With PET-OMat-S (machine-learned potential), we obtain for Ag2AlGaTe4 [I-4] a bulk modulus of 41 GPa.